Computed values

DFT-PBEsol run on α-cristobalite SiO2(101) slab bearing 4.9 single silanols (≡Si-OH) per square nanometer of surface, band of the O-H stretch of OH bonded to Si (one mode per cell) at the reacting site after the step O-HfBr3* + NH3 → O-HfBr2(NH2)* + HBr (earlier: HfBr4 binds at O-H and loses Br as HBr), cell covering 1.6 square nanometres (remark: not checked against measurements; another conformer than in r2SCAN+rVV10; the product may have lower forms; rough, from few k-points) finished: infrared intensity (per cell, summed over both in-plane directions) = 370 km/mol